First-principles data

With r2SCAN, we obtain for the (110) surface of FePd2Au in No. 123 (7.8 Å film) a density of states within about 0.2 eV of the Fermi level of 0.478 states/eV per atom, a spin polarisation near the Fermi level of -43.26 % and a largest spin moment on one atom of 3.564 μB.
Calculations on the (100) surface of WRuNi2 in No. 119 (7.4 Å film) with r2SCAN+rVV10 yield a density of states within about 0.2 eV of the Fermi level of 1.023 states/eV per atom.
Calculations on a (100)-oriented film of Fe10Si (about 10 Å thick, with Ru for the outermost Fe) with HSE06 yield a density of states within about 0.2 eV of the Fermi level of 0.319 states/eV per atom, a spin polarisation near the Fermi level of -18.43 % and a largest spin moment on one atom of 3.292 μB.
Calculations on BaMnFeAs2 in No. 119 with HSE06 yield a density of states within about 0.2 eV of the Fermi level of 0.225 states/eV per atom, a spin polarisation near the Fermi level of 93.39 % and a largest spin moment on one atom of 4.156 μB.
With r2SCAN+SOC, we obtain for the (010) surface of La3NTeSe in No. 11 (6.3 Å film) a density of states within about 0.2 eV of the Fermi level of 0.741 states/eV per atom.
With BEEF-vdW, we obtain for dimolybdenum carbide in No. 166 a density of states within about 0.2 eV of the Fermi level of 0.566 states/eV per atom and a mean Fermi velocity of 5.272 10⁵ m/s.
With PBEsol, we obtain for Zr3PdAu2Zn3 in No. 189 a density of states within about 0.2 eV of the Fermi level of 0.620 states/eV per atom, a shear modulus (Hill average) of 43.56 GPa, a Young's modulus (Hill average) of 117.9 GPa, an elastic constant C11 of 228.8 GPa, an elastic constant C12 of 101.6 GPa and an elastic constant C13 of 126.0 GPa.
With HSE06, we obtain for the (010) surface of BaSr2RhO5 in No. 71 (8.9 Å film) a density of states within about 0.2 eV of the Fermi level of 0.036 states/eV per atom, a spin polarisation near the Fermi level of -100 % and a largest spin moment on one atom of 0.728 μB.
With HSE06, we obtain for the (100) surface of Sc2Co2Zn in No. 71 (7.9 Å film) a density of states within about 0.2 eV of the Fermi level of 0.469 states/eV per atom.
With r2SCAN, we obtain for the (001) surface of Sc5CN4 in I4/m (6.7 Å film) a density of states within about 0.2 eV of the Fermi level of 0.391 states/eV per atom.
With PBEsol, we obtain for the (11-20) surface of SrPdSb in No. 187 (6.8 Å film) a density of states within about 0.2 eV of the Fermi level of 0.845 states/eV per atom.
Calculations on a (100)-oriented film of PdAuAg (about 9 Å thick (on the ordered crystal's own axes), with Cd for the outermost Ag) with PBEsol yield a density of states within about 0.2 eV of the Fermi level of 0.401 states/eV per atom.
Calculations on YV2Al4 in No. 139 with SOGGA yield a density of states within about 0.2 eV of the Fermi level of 0.593 states/eV per atom.
Calculations on the (100) surface of Mg2Ga2Al3 in No. 12 (4.7 Å film) with mBEEF yield a density of states within about 0.2 eV of the Fermi level of 0.390 states/eV per atom.
Calculations on NbRu5 in No. 65 with PBEsol yield a density of states within about 0.2 eV of the Fermi level of 1.035 states/eV per atom.
With HISS+SOC, we obtain for the (110) surface of NbNi4Al5 in No. 123 (8.1 Å film) a density of states within about 0.2 eV of the Fermi level of 0.345 states/eV per atom.